Computed values

With ωB97X-D3(BJ), we obtain for gaseous LiF (name: lithium fluoride) a zero point energy (ZPE) of 0.057 eV and a vibrational wavenumber in the harmonic approximation of 918 cm⁻¹. With rev-vdW-DF2, we obtain for a stepped Ir(211) slab with one Sn-for-Ir substitution in its topmost atomic plane a z(Sn) − z(top atoms of clean surface) of 0.40 Å, an off-site displacement of Sn of 0.42 Å, a closest tin–iridium contact distance of 2.83 Å, a Sn Bader charge of 0.65 e and a maximum relaxation distance of any host atom of 0.08 Å. Calculations on the surface step Si<sub>2</sub>H<sub>6</sub>(ads) → SiH<sub>3</sub>SiH<sub>2</sub>(ads) + H(ads) on CsCl-structured RuSi(110) with mixed Ru/Si termination with r²SCAN+rVV10//rev-vdW-DF2 (remark: the same calculation in rev-vdW-DF2 missed its lab check; an adsorbate has partly split; it probably has a faster way to split) yield an E<sub>a</sub> from the adsorbed reactant of 0.60 eV. Calculations on a ferroelectric Pca2_1 Hf<sub>0.5</sub>Zr<sub>0.5</sub>O<sub>2</sub>(001) film sandwiched between W(110) electrodes under short-circuit conditions (8 cation planes thick, ordered alloy, bcc W strained to fit the film, abrupt single-domain model, polarization counted from cubic fluorite, with Ta in place of all the outermost cations and 1/2 O added for each outermost cation at its top interface, at the top electrode) with PBEsol on r²SCAN+rVV10 geometries (remark: the same calculation in r2SCAN+rVV10 missed its lab check; includes any change in the interface's bonding) yield a change in electron Schottky barrier height on polarization reversal (P away from minus toward the electrode) of 0.68 eV. With B2GP-PLYP-D3(BJ)//ωB97X-D3(BJ), we obtain for the IrF<sub>2</sub> + O⁺ + 2e⁻ channel in the electron ionization of gas-phase IrOF<sub>2</sub> (remark: not checked against measurements; includes a large, rough spin-orbit shift) a minimum energy thermochemically required for the reaction at 0 K of 18.07 eV. With r²SCAN-D4//ωB97X-D3(BJ), we obtain for the gas-phase dissociation In(SH)2 → In(SH) + SH (remark: not checked against measurements) a 0 K bond dissociation energy of 1.54 eV. With DFT-r2SCAN, we obtain for an O atom (bonded to 3 In and 1 Zn; 3.21 Å from the defect) at an O vacancy (charge +2; the missing O was bonded to 4 In; nearest metals In at 2.1 Å, In at 2.3 Å, In at 2.3 Å, In at 2.6 Å and Zn at 3.0 Å) in amorphous indium zinc oxide with an atomic In:Zn ratio of 1:1 (remark: not checked against measurements; a learned potential made the glass; without the cell's charged background, about 0.2 eV higher per unit of positive charge; with the core hole its sign may differ) an initial-state chemical shift of the O 1s binding energy from its mean in the defect-free film of 0.19 eV and an initial-state chemical shift of the O 1s XPS binding energy from the same atom's defect-free value of -0.30 eV. Calculations on perovskite KNbO3 ((001) film at +3% biaxial strain, space group Amm2) with r²SCAN+rVV10 (remark: not checked against measurements) yield an average K–ligand bond length of 2.853 Å, a minimum bond length around K of 2.721 Å, a K effective coordination number of 11.6, a Δr<sub>max</sub>(K) from the ideal site of 0.16 Å, an average Nb–ligand bond length of 1.942 Å and a minimum bond length around Nb of 1.861 Å. Calculations on Ti [P63/mmc] (in tension along [0001], other stresses relaxed) with DFT-r2SCAN (remark: in r2SCAN the structure is unstable, or nearly so, even before it's strained) yield a shortest Ti–Ti bond length at peak stress among bonds present in the unstrained crystal of 2.7 Å and a longest Ti–Ti bond length at peak stress (bonds as defined in the unstrained crystal) of 3.65 Å. Calculations on a Fe interstitial in beta-gallium(III) oxide [C2/m] (in the lowest-energy configuration along its migration path) with DFT-r2SCAN (remark: a rival form or path lies close; the supercell may bias an open shell's anisotropy; not checked against measurements) yield a lowest diagonal component of the elastic dipole tensor in its principal axes, for charge state +2 and a Fermi level at the valence band edge (positive if it swells the crystal) of 12.3 eV, a middle eigenvalue of the elastic dipole tensor, charge state +2, E<sub>F</sub> at the valence band maximum (positive for lattice expansion) of 19.0 eV and a most positive principal value of the elastic dipole tensor for charge state +2, Fermi level pinned at the VBM (positive for an expansive defect) of 23.0 eV. With r²SCAN with semicore states, we obtain for an In atom (bonded to 5 O at 2.06 to 2.31 Å) in non-crystalline In–Ga–Zn oxide with [In]:[Ga]:[Zn] = 1:3:2 (defect-free quenched configuration #4) (remark: such values missed their lab check, which had only other elements; a learned potential made the glass; the sign means little, as η is near 1) a QCC C_Q for In-115 of 188 MHz. Calculations on GeCl<sub>2</sub>(PH<sub>3</sub>)⁻(g, loosely bound complex) → GeCl(PH<sub>3</sub>)(g) + Cl⁻(g) with ωB97M-V//ωB97X-D3(BJ) (remark: not checked against measurements) yield an E<sub>diss</sub> at 0 K of 1.60 eV. Calculations on gaseous HfCp2(OMe)2 with PBE0-D3(BJ) yield a dipole moment μ of 0.66 D, a highest occupied molecular orbital eigenvalue, ε<sub>HOMO</sub> of -6.36 eV, a calculated ε<sub>LUMO</sub> − ε<sub>HOMO</sub> of 6.13 eV, a ZPE correction to the electronic energy of 660.7 kJ mol⁻¹, a standard entropy S° at 298 K of 548 J/(mol K) and a harmonic frequency of the strongest IR band of 816 cm⁻¹. With r²SCAN with HSE06 band edges, we obtain for Si on O's site in rutile TiO2 [P42/mnm] (remark: a charge may not be stable; a further charge may be stable) a most positive stable charge of 6 e. With HSE06 ΔSCF on r²SCAN+rVV10 geometries, we obtain for a C atom (bonded to 3 H and C; one of 8 alike) of gaseous tetrakis(diethylamido)titanium (Ti(NEt2)4) (isolated gas-phase molecule) a binding energy E<sub>b</sub> of the carbon 1s level with respect to the vacuum level on a scale anchored to one measured peak of 289.96 eV and a ΔBE(C 1s) vs. gas-phase CH<sub>4</sub> (reference C bonded to 4 H) of -0.88 eV. Calculations on a surface O atom (bonded to H and Zr, and to Hf of the adsorbate; 0.9 Å above the adsorbate-free surface's top heavy atom) beside intact adsorbed HfCl4 on hydroxylated m-ZrO<sub>2</sub>(-111) at a bridging OH coverage of 4.5 nm⁻² (0.75 nm⁻² coverage) with PBEsol ΔSCF on r²SCAN+rVV10 geometries (remark: its lab check passed, but had no case like this; a bond of the surface opens) yield an O 1s binding energy (referenced to the vacuum level of the adsorbate-free surface, calibrated to one measured line) of 536.59 eV and an O 1s chemical shift referenced to the substrate's own O 1s line of 1.76 eV. Calculations on Ge on C's site at the single Shockley stacking fault (3,1) on (0001) in SiC [P63mc] (4H polytype, Zhdanov numbers counted towards the Si face, charge 0) with r²SCAN (VASP) (remark: not checked against measurements) yield a segregation energy at the site closest to the fault plane (relative to the bulk cubic site, negative if bound) of 0.009 eV and an E<sub>seg</sub> at the lowest-energy site near the fault (referenced to the cubic site in the bulk, negative means bound) of -0.006 eV. With r²SCAN+rVV10, we obtain for a W atom (in F5W; bonded to 5 F, and to O of the surface) of reacted WF6 (split into F5OW (with O from the slab, on Hf) and F (on Hf)) on bare (001) surface of monoclinic HfO<sub>2</sub> (0.95 nm⁻² coverage) (remark: the surface is metastable, as it has a lower form; other products may be lower) a minimum bond distance r<sub>min</sub>(W–F) of 1.82 Å, a largest bonded W–F distance of 2.12 Å, a d(W–O_surf) of 1.68 Å and a perpendicular height above the outermost heavy atom of the adsorbate-free substrate of 2.0 Å. With harmonic transition-state theory on r²SCAN+rVV10//rev-vdW-DF2, we obtain for the reaction CH3NHCH2* → CH3NHCH* + H* on Ru(10-11) (remark: the same calculation in rev-vdW-DF2 missed its lab check on barriers) a lg(k<sub>fwd</sub>/s⁻¹) at 200 °C of 10.3, a lg(k<sub>fwd</sub>/s⁻¹) at 300 °C of 10.8, a lg(k<sub>fwd</sub>/s⁻¹) at 400 °C of 11.2 and a log10(k<sub>rev</sub>/s⁻¹) at 300 °C, per site at unit coverages of 6.6. Calculations on the gas-phase dissociative electron attachment e⁻ + BMe2(OH) → BMe(OH) + CH3⁻ with ωB97M-V//ωB97X-D3(BJ) (remark: not checked against measurements) yield a minimum energy thermochemically required for the reaction at 0 K of 4.42 eV. With r²SCAN+rVV10 with HSE06 band edges, we obtain for Mo-site As in 2H-molybdenum disulphide [P6<sub>3</sub>/mmc] (remark: this method missed its lab check) a (-/0) CTL above the VBM of 0.38 eV and a (-/0) CTL below the CBM of 1.10 eV. Calculations on an adsorbed Ir atom on Si-terminated IrSi(011) (MnP type) (bulk-terminated, minimum-surface-energy termination) with DFT-r2SCAN (remark: this method missed its lab check on pure metals' adatoms; the perfect crystal would probably distort at 0 K; uses lower magnetic states in which it wasn't relaxed; the crystal distorts easily, so it may depend on the cell) yield a migration energy E<sub>m</sub> for motion across [100] of 1.42 eV. With PBEsol on HSE06 geometries, we obtain for a N–F defect pair (N<sub>O</sub>–F<sub>i</sub>) in bixbyite indium(III) oxide (charge -1, spin 1/2, about C1 symmetry, nucleus: N with 3 In at 2.13 to 2.19 Å, part of the defect and with the most spin) (remark: a lower, rearranged state exists) an isotropic ¹⁴N hfcc of 19.8 MHz, a ¹⁴N anisotropic hyperfine constant b (A∥ = a + 2b) of 32.3 MHz, an e²Qq/h (¹⁴N) of 4.53 MHz and a local spin population from Voronoi analysis of 0.749 electrons. Calculations on a hole-induced peroxide defect (self-trapped holes, net charge +2) in underdense amorphous InGaZnO<sub>4</sub> (4.75 g/cm³) (on atoms within a few angstroms of one oxygen site at the valence band top, originally bonded to gallium at 1.85 Å, zinc at 1.99 Å and indium at 2.07 Å) with HISS (remark: a learned potential made the glass; not checked against measurements, and a related check on crystals missed; one site in one model) yield a (0/2+) CTL below the CBM of 2.27 eV and a (0/2+) CTL above the VBM of 0.77 eV.